DFT results

r2SCAN gives α-V2O5 (Pmmn) (+1% biaxial strain in the (001) plane, other dimensions held) a lowest optical phonon frequency at Γ (imaginary shown as negative) of 67.05 1/cm, a mean clamped-ion dielectric constant of 5.006 and a long-wavelength refractive index n∞ averaged over polarisation directions of 2.237. Experiment gives unstrained V2O5 (Pmmn) an electronic permittivity of 4 and a refractive index of 2.42. HSE06 gives Al3 As3 Ga2 Sb2 (Cm, #8) (-1% biaxial strain in the (001) plane) a lowest optical phonon frequency at Γ (imaginary shown as negative) of 56.33 1/cm.